formula & system & theory & remark & result \\
\hline
B3-type AlN with Sc at 50% cation-site occupancy & fully relaxed, single Al24Sc24N48 SQS & r²SCAN+rVV10 & the same calculation in HSE06 missed its lab check & calculated energy gap (counting any defect levels) 3.1 eV \\
Hf0.5Zr0.5O2, tetragonal, S.G. P42/nmc, cation sites 6.25% Lu and 6.25% Ta & fully relaxed, single Hf14Zr14Lu2Ta2O64 SQS & r²SCAN+rVV10 & not checked against measurements & calculated energy gap (counting any defect levels) 4.2 eV \\
rock-salt MgO with 1 Be for Mg in 16 formula units & (111) film at -1% biaxial strain, space group Cm & LDA & not checked against measurements & calculated energy gap 5.0 eV \\
TiO2 (anatase, 8 f.u.) with Ti partially replaced by 1 Lu and 1 Ta & minimum-energy configuration among those examined, symmetry P2, at zero applied stress & HSE06 on r²SCAN+rVV10 geometries & not checked against measurements; its symmetry isn't settled; 4f levels left out & calculated energy gap 3.6 eV \\